Calculated properties

formula  symmetry  theory  result
Ca5AgZn4  P4/mmm  DFT-r2SCAN  interband part of Im ε(ω) at a photon energy of 0.5 eV 43; interband part of Im ε(ω) at a photon energy of 0.75 eV 17; interband part of Im ε(ω) at a photon energy of 1 eV 7.9; interband part of Im ε(ω) at a photon energy of 1.25 eV 5.8; interband part of Im ε(ω) at a photon energy of 1.5 eV 4.5; interband part of Im ε(ω) at a photon energy of 2 eV 5.8
C9H5BrO2  P21  DFT-HSE06  calculated minimum direct band gap 4.05 eV; calculated fundamental gap including spin–orbit effects 3.98 eV
Rb3TeO4F  P-43m  DFT-HSE06  calculated energy band gap 5.10 eV
MgZr3Cu4  I4/mmm  DFT-r2SCAN  zirconium 4d density of states at the Fermi energy per eV per zirconium atom 1.26; copper 3d density of states at the Fermi energy per eV per copper atom 0.15
Ca2GaN  Cmcm  DFT-r2SCAN  C11 107 GPa; C12 21.5 GPa; C13 25.3 GPa; C22 73.0 GPa; C23 36.2 GPa; C33 129 GPa
K4U5O15(TeO3)2  P-1  DFT-r2SCAN  number of 3p electrons per potassium atom in filled states 6.0; occupied K 3p band centre relative to the VBM -11.56 eV; number of 6d electrons per uranium atom in filled states 1.7; occupied U 6d band centre relative to the VBM -3.44 eV; number of 5f electrons per uranium atom in filled states 2.5; occupied U 5f band centre relative to the VBM -2.03 eV
Hf5Si3  I4/mcm  DFT-r2SCAN  interband part of Im ε(ω) at a photon energy of 3 eV 13; interband part of Im ε(ω) at a photon energy of 5 eV 12
V3Al  P4/mmm  DFT-r2SCAN  mean Bader basin volume V_Bader of V 13.6 Å3; mean Bader basin volume V_Bader of Al 16.0 Å3
EuSb2F12  C2  r²SCAN+rVV10  EFG Vzz (Eu) -3.20 ×10²¹ V/m²; asymmetry parameter of the electric field gradient at Eu 0.36; magnitude of the Eu quadrupole coupling constant 69.8 MHz; frequency of the uppermost Eu NQR line 20.4 MHz; EFG Vzz (Sb) 5.69 ×10²¹ V/m²; asymmetry parameter of the electric field gradient at Sb 0.24
YCu3(OH)6Cl3  P-3m1  r²SCAN+U  mean Cu spin magnetic moment including the spin polarization it induces 1 μB
Y3Pt2Ag  Cmmm  DFT-r2SCAN  shear modulus 35.3 GPa; Young's modulus of elasticity 95.1 GPa; Poisson coefficient 0.35; ρ 9.68 g cm⁻³; K 103 GPa; elastic anisotropy index Aᵁ 0.01
Hf6MnBi2  P-62m  DFT-r2SCAN  EFG Vzz (Mn) 2.32 ×10²¹ V/m²; asymmetry parameter of the electric field gradient at Mn 0.11; magnitude of the Mn quadrupole coupling constant 18.5 MHz; frequency of the uppermost Mn NQR line 5.53 MHz; EFG Vzz (Bi) -0.70 ×10²¹ V/m²; asymmetry parameter of the electric field gradient at Bi 0.91
K3Ac2InS6  C2/m  r²SCAN+rVV10  convex hull distance ΔE_hull 60 meV atom⁻¹; cohesion energy 4.42 eV/atom; ρ 4.27 g cm⁻³; formation energy per atom including spin-orbit coupling -1.787 eV/atom
PbC4NH5S2  P-1  r²SCAN shifted to the HSE06 gap  refractive index for 589 nm light polarised at an angle of 45° to the b-axis 2.11; index of refraction at 19° to the a-axis for a wavelength of 589 nm 2.32; n(589 nm) nearly ⊥ ab 2.49
Y2SiCl2  P-3m1  r²SCAN+rVV10  shortest Y–Cl distance 2.81 Å; shortest Y–Si distance 2.84 Å
HfCoP  Pnma  DFT-HSE06  calculated energy band gap 0.00 eV
C11H8N2S  P21  r²SCAN+rVV10  shortest C–H distance 1.08 Å; shortest C–N distance 1.32 Å; shortest C–C bond length 1.37 Å; shortest N–N bond length 1.37 Å; shortest C–S distance 1.72 Å
SrCaAuSn  F-43m  DFT-r2SCAN  D(EF) with spin-orbit interaction 0.57 per eV per atom
LaNi2Si  P63/mmc  DFT-r2SCAN  color coordinate L* 76; CIELAB a* 3; colour coordinate b* 4; C*ab 5
SrBiCoRuO6  Pc  r²SCAN+U  Néel temperature TN 79 K; mean-field ordering temperature 128 K; TCW -82 K; magnon energy bandwidth 35 meV; spin-wave velocity vsw (maximum) 8.6 km s⁻¹; velocity of the slowest spin waves 4.7 km s⁻¹
AgMnV2O7  C2  r²SCAN+U  magnetization M 0.36 μ_B/atom
HfZr4Fe5  P4/mmm  r²SCAN with spin–orbit coupling  magnetic anisotropy energy density 1.00 MJ/m³; magnetic anisotropy energy (MAE) 0.20 meV per magnetic atom
Sr3MgAl  Cmcm  DFT-r2SCAN  atomic volume 37.7 Å3/atom
RbMnHP3O10  C2/c  r²SCAN+U  number of 4p electrons per rubidium atom in filled states 6.0; occupied Rb 4p band centre relative to the VBM -9.07 eV; number of 3d electrons per manganese atom in filled states 4.8; occupied Mn 3d band centre relative to the VBM -3.71 eV; number of 1s electrons per hydrogen atom in filled states 0.4; occupied H 1s band centre relative to the VBM -8.54 eV